First-principles data

Y3Au7Ga4 in C2/m was studied in isotropic Eliashberg theory in r²SCAN, where its isotropic Eliashberg T<sub>c</sub> (r2SCAN) equals 2.2 K.